DFT results

crystal	symmetry	case	functional	cleavage energy [J/m2]
Ga2SeS	P3m1	nanosheet, 3L	PBEsol+D3(BJ)	0.47